DFT results

crystal; case; functional; remark; result
gallium mononitride (GaN); Pt_{Ga} center, ground-state structure at each charge state q; HSE06 hybrid DFT; not checked against measurements; "hydrostatic strain-induced shift in formation energy for charge state q = +1 at ΔV/V = -1.5%, with EF at the valence band maximum 100 meV; hydrostatic strain-induced shift in formation energy for charge state q = +1 at ΔV/V = +1.5%, with EF at the valence band maximum -96 meV; formation energy at -2% (001) biaxial strain relative to the unstrained crystal, charge state +1, Fermi level at the valence band maximum 264 meV; formation energy at +2% (001) biaxial strain relative to the unstrained crystal, charge state +1, Fermi level at the valence band maximum -266 meV; ΔE_form (-1% strain, uniaxial stress ∥ [100], q = +1, EF at VBM, most stable orientation) 89 meV; ΔE_form (+1% strain, uniaxial stress ∥ [100], q = +1, EF at VBM, most stable orientation) -47 meV"
4H-carborundum; Ca_{Si} center, ground-state structure at each charge state q; HSE06 hybrid DFT; not checked against measurements; "hydrostatic strain-induced shift in formation energy for charge state q = -2 at ΔV/V = -1.5%, with EF at the valence band maximum 330 meV; hydrostatic strain-induced shift in formation energy for charge state q = -2 at ΔV/V = +1.5%, with EF at the valence band maximum -325 meV; formation energy at -2% (001) biaxial strain relative to the unstrained crystal, charge state -2, Fermi level at the valence band maximum 707 meV; formation energy at +2% (001) biaxial strain relative to the unstrained crystal, charge state -2, Fermi level at the valence band maximum -1094 meV; ΔE_form (-1% strain, uniaxial stress ∥ [100], q = -2, EF at VBM, most stable orientation) 35 meV; ΔE_form (+1% strain, uniaxial stress ∥ [100], q = -2, EF at VBM, most stable orientation) -255 meV"